First-principles data

| compound | case | functional | remark | F binding energy, positive when bound, referenced to 2 separate F_i 4.7 Å into a-SiO2, E_F at the VBM of a-Al2O3 [eV] |
|---|---|---|---|---|
| an O vacancy with added 2 F near the interface of amorphous Al2O3 on amorphous SiO2 | 0.6 Å into the amorphous Al2O3 from interface 1 | r2SCAN | one site in one model; a lower structure may be missing; not checked against measurements | 4.05 |